First-principles data

We ran ωB97M-V//r²SCAN+rVV10 on H2O adsorbed on bare monoclinic HfO2(001) (coverage 0.95 per nm², reacted: split into OH (on Hf) and H (on O), 1 O-H bond opened) (remark: the surface is metastable, as it has a lower form; other products may be lower) and found that its reactive adsorption energy from the gas (negative if exothermic) is -2.63 eV.

We ran RPBE-D3//r²SCAN+rVV10 on Zr(NMe2)4 adsorbed on Si0.5Ge0.5(100), with OH on each dimer's Si and H on its Ge, on alternate sides of the row (coverage 0.82 per nm², reacted: ZrC8H25N4 (with H from the surface, on O)) (remark: not checked against measurements; one random arrangement of the alloy; other products may be lower) and found that its reactive adsorption energy from the gas (negative if exothermic) is -2.23 eV.